INT2 for Y–O cleavage by H3PO4 in the Y2O3 cluster model Y(OH)F(H2O)-OY(OH)2(H2O) in aqueous solution, 3 further explicit waters, etchant at 1 mol/L, a path on which the metal first binds the new group; at this point: with the bond whole and a new group other than water on the metal | B3LYP-D4/C-PCM | length of the Y–O bond to the leaving group: 2.238 Å
intermediate minimum along the reaction coordinate for Y–O scission by HCl in the water-solvated Y2O3 model cluster YF2(H2O)-OY(OH)2(H2O), 3 further explicit waters, etchant at 1 mol/L, its parts already together, a path on which the metal first binds the new group; at this point: with the bond whole and a new group other than water on the metal | B3LYP-D4/C-PCM | length of the Y–O bond to the leaving group: 2.274 Å | new Y–Cl bond length: 2.690 Å | angle between the newly formed bond and the leaving-group bond: 167 deg
TS3 for Y–O bond cleavage in Y(OH)2(H2O)-OY(OH)2(H2O) (Y2O3 cluster model) by aqueous HF2⁻, 3 further explicit waters, etchant at 1 mol/L, a path on which the metal first binds the new group; at this point: Y-O breaks | B3LYP-D4/C-PCM | length of the Y–O bond to the leaving group: 3.186 Å | imaginary-mode frequency ν_i (magnitude): 100 cm^-1
first TS of Y-O cleavage (Y2O3 cluster model YCl2(H2O)-OY(OH)2(H2O), etching species F⁻, aqueous), 3 further explicit waters, etchant at 1 mol/L, a path on which the metal first binds the new group; at this point: Y-F forms | B3LYP-D4/C-PCM | length of the Y–O bond to the leaving group: 2.258 Å | imaginary-mode frequency ν_i (magnitude): 106 cm^-1 | yttrium–fluorine separation along the forming bond: 2.857 Å | angle between the forming bond and the leaving-group bond: 76 deg
third transition state in the aqueous cleavage of the Y-O bond of Y(OH)2(H2O)-OY(OH)2(H2O) (a cluster model of Y2O3) by H2O2 (keeping its O-O bond), 3 further explicit waters, etchant at 1 mol/L, a path on which the metal first binds the new group; at this point: Y-O breaks | B3LYP-D4/C-PCM | length of the Y–O bond to the leaving group: 3.158 Å | imaginary-mode frequency ν_i (magnitude): 112 cm^-1
the first transition state in the aqueous cleavage of the Y-O bond of YF2(H2O)-OY(OH)2(H2O) (a cluster model of Y2O3) by HF with H3O⁺, 3 further explicit waters, etchant at 1 mol/L, its parts already together, a path on which the metal first binds the new group; at this point: Y-F forms | B3LYP-D4/C-PCM | length of the Y–O bond to the leaving group: 2.302 Å | imaginary-mode frequency ν_i (magnitude): 106 cm^-1 | yttrium–fluorine separation along the forming bond: 2.914 Å | angle between the forming bond and the leaving-group bond: 77 deg
the first intermediate in the aqueous cleavage of the Y-O bond of Y(OH)F(H2O)-OY(OH)2(H2O) (a cluster model of Y2O3) by H3PO4, 3 further explicit waters, etchant at 1 mol/L, a path on which the metal first binds the new group; at this point: with the bond whole and a new group other than water on the metal | B3LYP-D4/C-PCM | length of the Y–O bond to the leaving group: 2.266 Å
gaseous YOBr⁻, doublet, anion of: bromooxoyttrium | ωB97X-D3(BJ) | Y–O distance: 1.835 Å | Y–Br distance: 2.724 Å | angle between the Y–Br and Y–O bonds: 118 deg
first intermediate in the aqueous cleavage of the Y-O bond of Y(OH)2(H2O)-OSi(OH)3 (a cluster model of a silicate of Y) by H2O2 (keeping its O-O bond), 3 further explicit waters, etchant at 1 mol/L, a path on which the metal first binds the new group; at this point: with the bond whole and a new group other than water on the metal | B3LYP-D4/C-PCM | length of the Y–O bond to the leaving group: 2.214 Å
intermediate for Y-O bond breaking in Y2O3 wet etching by aqueous F⁻ (cluster model YCl2(H2O)-OY(OH)2(H2O)), 3 further explicit waters, etchant at 1 mol/L, a path on which the metal first binds the new group; at this point: with the bond whole and a new group other than water on the metal | B3LYP-D4/C-PCM | length of the Y–O bond to the leaving group: 2.262 Å | new Y–F bond length: 2.135 Å | angle between the newly formed bond and the leaving-group bond: 91 deg
intermediate in the aqueous cleavage of the Y-O bond of Y(OH)2(H2O)-OSi(OH)3 (a cluster model of a silicate of Y) by HCl, 3 further explicit waters, etchant at 1 mol/L, its parts already together, a path on which the metal first binds the new group; at this point: with the bond whole and a new group other than water on the metal | B3LYP-D4/C-PCM | length of the Y–O bond to the leaving group: 2.206 Å | new Y–Cl bond length: 2.643 Å | angle between the newly formed bond and the leaving-group bond: 100 deg
gaseous Y(OtBu)3 | PBE0-D3(BJ) | Y-O bond length (central atom to ligand): 2.025 Å | IAO net atomic charge on the central yttrium atom: 1.40 e | q_Bader(Y), central atom: 2.24 e
second intermediate in the aqueous cleavage of the Y-O bond of Y(OH)2(H2O)-OSi(OH)3 (a cluster model of a silicate of Y) by HF with H3O⁺, 3 further explicit waters, etchant at 1 mol/L, its parts already together, a path on which the metal first binds the new group; at this point: with the bond whole and a new group other than water on the metal | B3LYP-D4/C-PCM | length of the Y–O bond to the leaving group: 2.417 Å | new Y–F bond length: 2.084 Å | angle between the newly formed bond and the leaving-group bond: 167 deg
intermediate 1 in the scission of the Y-O bond of Y2O3 (cluster model Y(OH)F(H2O)-OY(OH)2(H2O)) by HF in an aqueous medium, 3 further explicit waters, etchant at 1 mol/L, a path on which the metal first binds the new group; at this point: with the bond whole and a new group other than water on the metal | B3LYP-D4/C-PCM | length of the Y–O bond to the leaving group: 2.258 Å
second activated complex formed as H3PO4 splits the yttrium–oxygen bond of Y(OH)F(H2O)-OY(OH)2(H2O) (a cluster mimicking Y2O3) in aqueous solution, 3 further explicit waters, etchant at 1 mol/L, a path on which the metal first binds the new group; at this point: Y-O forms | B3LYP-D4/C-PCM | length of the Y–O bond to the leaving group: 2.260 Å | imaginary-mode frequency ν_i (magnitude): 88 cm^-1 | yttrium–oxygen separation along the forming bond: 2.880 Å | angle between the forming bond and the leaving-group bond: 75 deg
aqueous Y(OH)F(H2O)-OY(OH)2(H2O), before any attack on the bond shown by the dash, its lowest tautomer has a proton moved | B3LYP-D4/C-PCM | length of the Y–O bond to the leaving group: 2.242 Å
second intermediate species formed when an aqueous HF2⁻ ion breaks the yttrium–oxygen bond of the Y2O3 model compound Y(OH)2(H2O)-OY(OH)2(H2O), 3 further explicit waters, etchant at 1 mol/L, a path on which the metal first binds the new group; at this point: with the bond whole and a new group other than water on the metal | B3LYP-D4/C-PCM | length of the Y–O bond to the leaving group: 2.303 Å
gaseous Y(OH)2⁻, singlet, anion of: dihydroxoyttrium | ωB97X-D3(BJ) | Y–O interatomic distance (central atom to ligand): 2.040 Å | O–Y–O angle: 119 deg
the first transition state in the aqueous cleavage of the Y-O bond of YCl2(H2O)-OY(OH)2(H2O) (a cluster model of Y2O3) by HF2⁻, 3 further explicit waters, etchant at 1 mol/L, a path on which the metal first binds the new group; at this point: Y-F forms | B3LYP-D4/C-PCM | length of the Y–O bond to the leaving group: 2.251 Å | imaginary-mode frequency ν_i (magnitude): 119 cm^-1 | yttrium–fluorine separation along the forming bond: 3.014 Å | angle between the forming bond and the leaving-group bond: 72 deg
fourth transition state in the aqueous cleavage of the Y-O bond of Y(OH)2(H2O)-OSi(OH)3 (a cluster model of a silicate of Y) by H2O2 (keeping its O-O bond), 3 further explicit waters, etchant at 1 mol/L, a path on which the metal first binds the new group; at this point: Y-O breaks | B3LYP-D4/C-PCM | length of the Y–O bond to the leaving group: 3.128 Å | imaginary-mode frequency ν_i (magnitude): 88 cm^-1
transition state in the aqueous cleavage of the Y-O bond of Y(OH)2(H2O)-OY(OH)2(H2O) (a cluster model of Y2O3) by OH⁻, 3 further explicit waters, etchant at 1 mol/L, hydrolysis; at this point: Y-O breaks | B3LYP-D4/C-PCM | length of the Y–O bond to the leaving group: 3.472 Å | imaginary-mode frequency ν_i (magnitude): 91 cm^-1
INT2 for Y–O cleavage by H3PO4 in the Y2O3 cluster model Y(OH)2(H2O)-OY(OH)2(H2O) in aqueous solution, 3 further explicit waters, etchant at 1 mol/L, a path on which the metal first binds the new group; at this point: with the bond whole and a new group other than water on the metal | B3LYP-D4/C-PCM | length of the Y–O bond to the leaving group: 2.266 Å
gaseous YOF⁺, doublet, cation of: fluorooxoyttrium | ωB97X-D3(BJ) | Y–O distance: 2.009 Å | Y–F distance: 1.911 Å | angle between the Y–F and Y–O bonds: 111 deg